rev-vdW-DF2//r²SCAN+rVV10 gives the reaction [C6H6N]* + GaMe3 → Me* + [C6H6N]GaMe2 (GaMe3 = trimethylgallium) at a full inhibitor layer of aniline (bound by aniline + OH* → C6H6N* + H2O; 4.2 per nm²) on a-HfO2 with a surface OH coverage of 6.7 per nm² (1.19 nm² cell) (remark: not checked against measurements; one patch of a glass that a learned potential made) a reaction energy from the separated reactants to the adsorbed products of 1.20 eV and a reaction energy from the separated reactants to the separated products of 0.68 eV.